Calculated properties

We ran r2SCAN+rVV10 on rescaled rev-vdW-DF2 geometries on subsurface interstitial O under the Mo/Si-terminated tetragonal MoSi2(110) surface (the most weakly bound atom of an adsorbed layer of 5.6 O atoms/nm² (3 per cell), with the others left on the surface, most stable site 2.15 to 4.3 Å deep) (remark: the same calculation in rev-vdW-DF2 missed its lab check on pure metals) and found that its energy relative to O on the surface is 4.06 eV.
We ran binary-encounter-Bethe (BEB) theory on G0W0 levels//ωB97X-D3(BJ) on gaseous AlPhCl2 (name: dichloro(phenyl)aluminium) (remark: this method missed its lab check) and found that its peak total electron-impact ionization cross section is 23.2 Å².
We ran PBEsol ΔSCF on r2SCAN+rVV10 geometries on a C atom (in C5HF6O2; bonded to H and 2 C) of reacted hexafluoroacetylacetone (enol) (split into C5HF6O2 (on Hf) and H (on O)) on hydroxyl-terminated monoclinic HfO2 (-111) (terminal OH: 2.3 nm⁻², bridging OH: 2.3 nm⁻², H2O: 2.3 nm⁻²) (coverage 0.76 per nm²) (remark: not checked against measurements; other products may be lower) and found that its core-level C 1s binding-energy shift (relative to C bonded to H and 2 C in gaseous Hhfac) is -2.03 eV.
When the intermediate formed during Ga–O scission of the Ga2O3 model cluster GaCl2(H2O)-OGa(OH)2(H2O) by aqueous HF (3 further explicit waters, etchant at 1 mol/L, a path on which the metal first binds the new group; at this point: with the bond whole and a new group other than water on the metal) is calculated with B3LYP-D4/C-PCM, the Ga-O distance (bond to the leaving group) is 1.874 Å, the Ga-F distance (new bond) is 1.827 Å and the angle between the new bond and the bond to the leaving group is 105 degrees.
We ran harmonic transition-state theory on optB88-vdW//rev-vdW-DF2 on the reaction Co(acac)2* → Co(acac)* + acac* on Co/Si-terminated CoSi(100) precovered with 3.8 I per nm² (1.56 nm² cell, acac: acetylacetonate) (remark: the same calculation in rev-vdW-DF2 missed its lab check on clean surfaces' barriers; a pose with a barely broken bond is lower; an adsorbed state may be short-lived; the surface itself rearranges; the search may have missed a lower arrangement of the layer; a lower path may have been missed; only an estimate, as no saddle converged; may be too fast, as any rise to the separated fragments isn't counted) and found that its log10 of the forward rate constant in s⁻¹ (200 °C) is 8.9, its log10 of the forward rate constant in s⁻¹ (300 °C) is 9.6 and its log10 of the forward rate constant in s⁻¹ (400 °C) is 10.0.
When the reaction Si3H8* → SiH3SiH2SiH2* + H* on Si-terminated tetragonal WSi2(112) precovered with 8.0 Cl per nm² (1.24 nm² cell) is calculated with RPBE//rev-vdW-DF2 (remark: the layer has a lower arrangement that the search missed; the surface itself rearranges; counts from the reactant's rearranged layer; the top may be too high, as its layer is in a higher form than the reactant's; may include a further rebuilding of the surface; it binds differently on the clean surface), the energy of the transition state less that on the clean surface, both relative to the gas is 1.16 eV.
We ran GGA-PBEsol on the band of the Si-H stretch of SiH bonded to two Ge and Si (one mode per cell) at the reacting site after the step SiH3CH3(g) → SiH2CH3* + H* (at the two atoms of one dimer (bare Si and bare Si)) on clean Si0.25Ge0.75(001) (2 × 1) (2.5 nm² cell) (remark: the product may have lower forms) and found that its mean length of the stretching bonds is 1.509 Å.
When the aqueous cleavage of the Si-O bond of Si(OH)3-OAs(OH)2 (a cluster model of arsenic-doped oxide) by two HF (3 further explicit waters, etchant at 1 mol/L, its parts already together, associative path) is calculated with ωB97M-V/C-PCM//B3LYP-D4 (remark: this method missed its lab check), the Gibbs energy barrier at 25 °C (largest rise from the reactants or any minimum reached first) is 53.5 kJ/mol and the log10 of the Eyring rate per bond in s⁻¹ (25 °C, 1 mol/L of preassociated etchant) is 3.4.
When cleavage through a sheet of Si on Al sites in the (01-12) plane of Al2O3 [R-3c] (corundum-type structure, 2.05 Si per nm² or 1 per 2 primitive cells of the plane, neutral cell, cut between atomic planes 1.35 Å apart, with O outermost on both sides, with Si on the relaxed surface after cleaving) is calculated with r²SCAN (remark: may depend on the slab's thickness; may be a surface state), the depth of the highest filled level below the vacuum level (of the face with Si) is 4.46 eV.
We ran HSE on the N_B-V_B associate in h-BN (at the measured lattice, charge -2, spin 1/2, about C1 symmetry, nucleus: N with 3 N at 1.29 to 1.42 Å, part of the defect and with the most spin) and found that its net p spin on the atom (in its PAW sphere) is 0.303 electrons.
We ran r2SCAN+rVV10 on TaCl5 adsorbed on bare AlN(10-10) (coverage 1.08 per nm², intact) (remark: not checked against measurements; partly dissociated, with a bond stretched by over 18%; at best metastable, as a reacted form is lower in r2SCAN+rVV10) and found that its adsorption energy (negative if bound) is -5.59 eV.
We ran HSE06 on r2SCAN geometries on an O atom (bonded to 1 In, 2 Ga and 1 Zn at 1.96 to 2.16 Å) in amorphous indium gallium zinc oxide with an atomic ratio of In:Ga:Zn = 2:1:1 (defect-free, quenched sample 8) (remark: such values missed their lab check; a learned potential made the glass; the sign means little, as η is near 1) and found that its quadrupole coupling C_Q of ¹⁷O is -1.59 MHz.
When the gas-phase addition WOCl4 + HF → W(OH)Cl4F is calculated with ωB97X-D3(BJ), the activation entropy at 298 K and 1 bar (from separated reactants, singlet path) is -141.7 J/(mol K) and the zero-point contribution to the activation enthalpy (from separated reactants, singlet path) is 0.0 kJ/mol.
We ran BEEF-vdW on rev-vdW-DF2 geometries on an ordered monolayer of the amine C6H7N (R-NH2 → RNH2*, R = phenyl) on bare CoSi2(111), ending in a Si-Co-Si trilayer (remark: this kind of calculation missed its lab check; at one density or more, not every molecule is bonded to the surface) and found that its packing density with the lowest energy per molecule (out of 3.28 and 4.1) is 3.28 molecules/nm².
When the B_Mg-Ti_Mg associate in B1 MgO (charge +1, C1 symmetry, atom: the defect's B, with 3 O and 3 Mg as neighbours) is calculated with r²SCAN, the on-site force constant (stiffest axis, with all other atoms held) is 43.3 eV/Å², the on-site force constant (middle axis, with all other atoms held) is 40.0 eV/Å² and the on-site force constant (softest axis, with all other atoms held) is 16.6 eV/Å².
We ran r²SCAN on interstitial hydrogen in amorphous gallium tin oxide (Ga:Sn = 1:1) (charge -1, as a hydroxyl whose O is bonded to Ga at 1.97 Å, Ga at 1.97 Å, Ga at 2.29 Å, with the next O 2.32 Å from H) (remark: a learned potential made the glass; this method's wavenumbers just missed their lab check) and found that its harmonic O-H stretch wavenumber is 3622 cm-1, its O-H bond length is 0.974 Å and its Bader charge of H is 0.60 e.